First-principles data

compound	space group	system	theory	result
NaBe$_{2}$AlTe$_{4}$	No. 7	-	r2SCAN+rVV10	net magnetization 0.0 Bohr magnetons per atom
Mn2TlAsTe	I4mm	double counting: following, kelvin: 600	PBEsol+DMFT at 600 K	magnetic-ion contribution to the states at the poorer edge of the DMFT gap (0 if there is no gap or a wide band sets it) 26 %